Calculated properties

MgCaTe₂ [#123] was studied in DFT (LDA), where its average volume per atom equals 27.7 Å3/atom.
InAl₂NP₂ [#44] was studied in DFT-PBEsol, where its Hill-averaged shear modulus G_H equals 48.88 GPa, its isotropic Young's modulus in the Voigt–Reuss–Hill (VRH) scheme equals 126.1 GPa, its ν_H equals 0.290, its empirical Vickers hardness estimate equals 7.381 GPa and its longitudinal wave velocity of the polycrystalline aggregate equals 6.655 km/s.
Rh₃Cd [#194] was studied in PET-MAD-S 1.6 (machine-learned potential) (remark: without LO-TO splitting), where its highest-frequency Γ mode without LO–TO splitting equals 223 cm^-1.
AgZn₂InSe₄ [#121] was studied in AM05, where its average volume per atom equals 25.6 Å3/atom.